Simulation summary

According to PBEsol + Boltzmann transport with a constant relaxation time, AlPt3 (No. 140) (at the r2SCAN equilibrium geometry) (remark: the same calculation in r2SCAN missed its lab check on Hall coefficients for a constant mean free path; the lattice has imaginary phonons at 295 K in one or more functionals; the mean Hall coefficient's sign depends on the scattering that is assumed) has an ordinary weak-field Hall coefficient at 295 K (negative if electron-like) (field along a) of 0.270 ×10⁻¹⁰ m³/C, an ordinary weak-field Hall coefficient at 295 K (negative if electron-like) (field along c) of 2.25 ×10⁻¹⁰ m³/C and an ordinary weak-field Hall coefficient at 295 K (negative if electron-like) (averaged over directions) of 0.932 ×10⁻¹⁰ m³/C.

At the DFT-r2SCAN level, polar o-ZrO2 with 6.25% of the cations replaced by Al and 1.56% of the O sites left vacant as compensation (fully relaxed, one Zr30Al2O63 special quasirandom structure (SQS), single-domain, x_1 along the long axis and x_3 along P, with P referenced to fluorite) (remark: not checked against measurements; functionals disagree widely) shows a piezoelectric constant d33 of -1.0 pm/V and a piezoelectric constant d33,f of a clamped film (along c) of -2.97 pm/V.